DFT results

lithium aluminum iodide (LiAlI4) (Pmn2_1) by r2SCAN+rVV10 -> static εr 8.1
K2Ca3Si3O10 (P-1) by r2SCAN -> static εr 8.1
thallium bismuth disulfide (TlBiS2) (R-3m) by r2SCAN+rVV10 -> static εr 85.1
cadmium hexafluorozirconate (CdZrF6) (Fm-3m) by r2SCAN -> static εr 5.8
delafossite CuScO2 (R-3m) by r2SCAN -> static εr 12.5
Tl3AsO4 (P63) by r2SCAN+rVV10 -> static εr 13.5
lead aluminate (PbAl2O4) (Ama2) by r2SCAN -> static εr 15.1
sodium aluminum dioxide (NaAlO2) (Pna2_1) by r2SCAN -> static εr 5.5